Computed values

At the HISS level, Mg2Cu3P (space group P63/mmc) shows a D(E) averaged from about 0.4 eV below to about 0.4 eV above EF of 0.145 states/eV per atom.